First-principles data

| compound | symmetry | case | theory | result |
|---|---|---|---|---|
| anti-CdI2-type silver subfluoride | - | gold incorporated on the silver sublattice, 1/18 substitution | PBEsol | electronic density of states near the Fermi level (within about 0.4 eV) 0.123 states/eV per atom |
| trigonal AlGa2In3P6 | No. 156 | silicon incorporated on the gallium sublattice (site 1 of 2), 1/6 substitution | MACE-MPA-0+D3(BJ) (machine-learned potential) | substitution energy E_sub 0.93 eV |